First-principles data

compound, symmetry, case, functional, remark, ΔE_f [eV/atom]
Ti3TaNb2GeSi2, "Amm2, No. 38", -, HSE06, -, -0.72
Cs2Rb2Ag3AuS2Se2, "P1, No. 1", -, AM05, doubtful: it includes the strain energy of another functional's geometry, -0.73
GaBSi4P2, "I-4, No. 82", -, mBEEF, -, -0.05
Al2Ga3Sb3Se3, "Pmm2, No. 25", -, r2SCAN, -, -0.44
Sn3Se2S4, -, atomically thin sheet, MACE-MPA-0 (machine-learned potential), -, -0.38
ScZrNi2, "Fm-3m, No. 225", -, r2SCAN+rVV10, doubtful: it includes the strain energy of another functional's geometry, -0.42
Ti2RuFe2IrZnGa, I212121, -, OFR2, doubtful: it includes the strain energy of another functional's geometry, -0.43
ZnNbF6, "P312, No. 149", -, SevenNet-0 (machine-learned potential), -, -2.61
YCu4, "I4/mmm, No. 139", -, HSE06, doubtful: it includes the strain energy of another functional's geometry, -0.13
BaMg2P2O8, "P-3, No. 147", -, HSE06, -, -2.85
ScSb5Se3Te6, "Cm, No. 8", "atomically thin sheet, 1 layer", MS1, doubtful: it includes the strain energy of another functional's geometry, -0.37
wurtsalt ZnZrN2, P3m1, -, r2SCAN, -, -1.13
ZrNb2Te6, "C2/m, No. 12", -, SevenNet-l3i5 (machine-learned potential), doubtful: it includes the strain energy of another functional's geometry, -0.56
PdPt2F9, "P321, No. 150", -, r2SCAN-L, doubtful: it includes the strain energy of another functional's geometry, -1.28
Cr5Mn, "Cmmm, No. 65", -, RPA@r2SCAN, -, 0.02
Ta3VMn2Os2, "I4mm, No. 107", -, MS-PBEl, doubtful: it includes the strain energy of another functional's geometry, -0.28
Ga4Al2N3As3, "R3, No. 146", -, MS1, doubtful: it includes the strain energy of another functional's geometry, -0.26
AgAs2, "P21/c, No. 14", -, HSE06, doubtful: it includes the strain energy of another functional's geometry, 0.00
Hf4TiSSe9, Cm, -, PET-OMAD-S+D3(BJ) (machine-learned potential), -, -1.30
Mo2WPt6CuNi2, "Cmmm, No. 65", -, MACE-MPA-0 (machine-learned potential), -, -0.23
CaPt2Au4, "I4/mmm, No. 139", -, MACE-MPA-0 (machine-learned potential), -, -0.37
MgRuIn2, "Cmcm, No. 63", -, HSE06, doubtful: it includes the strain energy of another functional's geometry, -0.16
CaCo2SiP, "I4mm, No. 107", -, MACE-MPA-0 (machine-learned potential), -, -0.76
BaCaLaN2, "P2/m, No. 10", -, rev-vdW-DF2, -, -1.02